Within hybrid DFT (HSE06), a Mo-for-Zn substitution (Mo_{Zn}) in wurtzite zinc monoxide [P6₃mc, #186] (charge +2, spin 1, about C3v symmetry, nucleus: Mo with 5 O at 1.91 to 2.19 Å, part of the defect and with the most spin) (remark: not checked against measurements) is found to have a molybdenum-95 NQCC of 6.69 MHz and a η_Q of 0.00.
Mo on C's site in C [Fd-3m] (charge +1, spin 1/2, about C2v symmetry, nucleus: Mo with 12 C at 1.85 to 2.57 Å, part of the defect and with the most spin) was studied in r2SCAN on HSE06 geometries (remark: not checked against measurements), where its molybdenum-95 NQCC equals -4.95 MHz.
Within r2SCAN on HSE06 geometries, Mo on Al's site in wurtzite AlN [P63mc] (charge +1, spin 1, about C3v symmetry, nucleus: Mo with 4 N at 1.96 to 2.06 Å, part of the defect and with the most spin) (remark: not checked against measurements) is found to have a molybdenum-95 NQCC of -0.17 MHz.
Within r2SCAN on HSE06 geometries, Mo on In's site next to a vacancy of In in bixbyite In2O3 [Ia-3] (charge +1, spin 1/2, on the In site with 6 O at a mean 2.18 Å and the In site with 6 O at a mean 2.19 Å, about C1 symmetry, nucleus: Mo with 6 O at 1.75 to 2.20 Å, part of the defect, 5.45 Å from the atom with the most spin) (remark: not checked against measurements; this charge is never the stable one) is found to have a molybdenum-95 NQCC of -6.65 MHz.
Within PBEsol on HSE06 geometries, substitutional Mo (Mo_{Ge}) in diamond-cubic germanium [Fd-3m, #227] (at the measured lattice, charge 0, spin 1, about Td symmetry, nucleus: Mo with 4 Ge at 2.48 to 2.49 Å, part of the defect and with the most spin) (remark: not checked against measurements) is found to have a molybdenum-95 NQCC of 0.00 MHz.
Within hybrid DFT (HSE06), a Mo-for-Ti substitution (Mo_{Ti}) in tetragonal strontium titanium trioxide [I4/mcm, #140] (charge 0, spin 1, about C4h symmetry, nucleus: Mo with 6 O at 1.96 to 2.02 Å, part of the defect and with the most spin) (remark: not checked against measurements; some of the distortion may be the host's own) is found to have a molybdenum-95 NQCC of 3.45 MHz and a η_Q of 0.00.